[revTPSS] ordered Sn0.5Ge0.25Si0.25O2 [Pm, No. 6]: electron effective mass = 0.23 m_e
[GGA-PBEsol] orthorhombic magnesium silicon nitride, (010) in-plane biaxial strain of +2%: electron effective mass = 0.34 m_e
[GGA-PBEsol] Sc4AlBN6 [P3m1], on the lattice of Ga4AlBN6 (remark: doubtful): electron effective mass = 1.09 m_e
[DFT-LDA] ordered W0.5Mo0.5O3 [P4cc, No. 103], (001) in-plane biaxial strain of -2.25% (remark: doubtful): electron effective mass = 0.24 m_e
[vdW-DF-C09] Ti2SnSiO8 [Pmmm]: electron effective mass = 0.76 m_e
[r²SCAN] SiGe [R-3m], +1.5% uniaxial strain along [0001], other dimensions held: electron effective mass = 0.21 m_e
[GGA-PBEsol] AuNaTe4 [P2/c, No. 13]: electron effective mass = 0.34 m_e
[GGA-PBEsol] YAl3O6 [C2/m]: electron effective mass = 0.38 m_e
[GGA-PBEsol] BaPbHf2O6 [Pmm2, No. 25], +2.4% [001] uniaxial strain, lateral dimensions fixed: electron effective mass = 1.01 m_e
[GGA-PBE] ordered Ba0.5Ca0.5Ti0.5Zr0.5O3 [F-43m, No. 216], lattice parameters set to SrCaTiZrO6 values: electron effective mass = 0.61 m_e
[revPBE] K2TaNbO6 [P4mm], +2% biaxial strain in the (001) plane (remark: doubtful): electron effective mass = 0.43 m_e
[GGA-PBE] matlockite-type BaFCl, under 2 GPa pressure: electron effective mass = 0.55 m_e